Simulation summary

## IrTi₂Si₂ (C2/m, No. 12), manganese-on-iridium substitution (Mn(Ir)), 1 in 6
PBEsol results
substitution energy: 0.83 eV

## WFe4Zn (F-43m), Au substituting for Fe, 1 in 16
HSE06 results
remark: doubtful: it includes the strain energy of another functional's geometry
substitution energy: 0.22 eV